First-principles data

## anatase (TiO2), Al replacing Ti, charge +1, spin 1, about Cs symmetry, nucleus: O with 3 Ti at 1.91 to 2.00 Å, 2.73 Å from the atom with the most spin, mean of 2 alike
HSE06 hybrid DFT results
remark: a lower, rearranged state exists
principal ¹⁷O hyperfine value (smallest in size): -1.04 MHz
principal ¹⁷O hyperfine value (middle in size): -1.09 MHz
principal ¹⁷O hyperfine value (largest in size): -10.0 MHz
core-polarization part of the isotropic ¹⁷O hyperfine coupling: 2.44 MHz

## electron-induced heterolytic cleavage Ir(O)H2 → Ir(O)H⁺ + H⁻ in the gas phase
CCSD(T)//ωB97X-D3(BJ) results
remark: not checked against measurements; some of this molecule's thresholds have a large triples correction
thermochemical threshold energy at 0 K: 11.56 eV

## non-crystalline In-Zn oxide of metal composition In:Zn = 1:1, H atom (neighbours In at 1.90 Å (which has 5 O), In at 2.04 Å (4 O), In at 2.27 Å (5 O); nearest O at 2.54 and 2.72 Å) at an O vacancy holding two H (charge 0; as two H on metals; the missing O was bonded to 4 In; nearest metals In at 2.1 Å, In at 2.1 Å, In at 2.3 Å, In at 2.5 Å and In at 3.5 Å)
LAK on r²SCAN geometries results
remark: such values missed their lab check, which had only other elements; a learned potential made the glass; includes a lasting rearrangement of the glass
quadrupole coupling C_Q of ²H: 0.050 MHz
field-gradient asymmetry η: 0.50

## W (Im-3m, No. 229), zirconium replacing tungsten at the pure screw (1/2)⟨111⟩ dislocation, Burgers vector 1/2⟨111⟩, line along ⟨111⟩, one defect per 8.2 Å of line
DFT (PBEsol) results
distance from Zr to its nearest atom (at the core): 2.72 Å
Löwdin charge of Zr (at the core): -0.08 e
distance of its best site from the core's centre: 1.5 Å
excess Voronoi volume of its best site in the clean core: 3.4 %